{"formula": "ScTa₂Ru₃ intermetallic", "sg": "No. 123", "xc": "HSE06", "theoretical band gap [eV]": 0.00}
{"formula": "tantalum diarsenide (TaAs₂)", "sg": "No. 180", "xc": "r2SCAN", "cell volume per atom [A^3/atom]": 16.7}
{"formula": "magnesium aluminum selenide MgAl₂Se₄", "sg": "No. 121", "xc": "r2SCAN+D3(BJ)", "wavenumber of the lowest-lying optical phonon at the Brillouin zone centre (negative if imaginary) [1/cm]": 93.60, "mean electronic dielectric constant ε∞": 5.022, "n_avg (long-wavelength limit, mean over directions)": 2.241, "optical birefringence (extraordinary minus ordinary)": -0.074}
{"formula": "beryllium zinc sulfide BeZnS₂", "sg": "No. 122", "xc": "r2SCAN-L", "cell volume per atom [A^3/atom]": 16.8}
{"formula": "HfTaSe₂Te₂", "sg": "No. 10", "xc": "r2SCAN+D3(BJ)", "wavenumber of the lowest-lying optical phonon at the Brillouin zone centre (negative if imaginary) [1/cm]": 73.06}
{"formula": "rhodium palladium antimonide Rh₂PdSb", "sg": "No. 139", "xc": "optB88-vdW", "remark": "doubtful: it includes the strain energy of another functional's geometry", "formation energy [eV per atom]": -0.14}
{"formula": "SrLaPSe", "sg": "No. 160", "case": "+1.6% biaxial strain in the (0001) plane, other dimensions held", "xc": "r2SCAN", "remark": "without LO-TO splitting", "ω_max(Γ) [1/cm]": 235}
{"formula": "SnGe₄C", "sg": "No. 156", "xc": "HSEsol", "cell volume per atom [A^3/atom]": 20.4}
{"formula": "Mo3W", "sg": "Pm-3n", "xc": "r2SCAN", "ρ [g/cm³]": 12.27, "mean nearest-neighbour (NN) spacing [Å]": 2.592, "lattice parameter a [Å]": 5.035, "average distance from the Mo site to its 14 nearest neighbors [Å]": 2.926}
{"formula": "ordered SrS₀.₈Se₀.₂", "sg": "No. 12", "xc": "r2SCAN", "formation energy [eV per atom]": -2.46}
{"formula": "CdGa₂Se₂Te₂", "sg": "No. 5", "xc": "PBEsol", "theoretical band gap [eV]": 1.03}
{"formula": "Ca₂CoNi₂ intermetallic", "sg": "No. 12", "xc": "PBEsol", "remark": "not the ground state", "formation energy [eV per atom]": -0.01}
{"formula": "HfMnFe₆Al₄ intermetallic", "sg": "No. 12", "xc": "MACE-MPA-0 (machine-learned potential)", "cell volume per atom [A^3/atom]": 12.5}
{"formula": "Zr3Ag2AuAl3", "sg": "P-62m", "xc": "LDA", "cell volume per atom [A^3/atom]": 17.9}
{"formula": "Ga₄GeP₂Se", "sg": "No. 121", "xc": "PBEsol", "formation energy [eV per atom]": -0.33}
{"formula": "NS₂O", "sg": "No. 2", "case": "at 2 GPa", "xc": "LDA", "theoretical band gap [eV]": 1.67}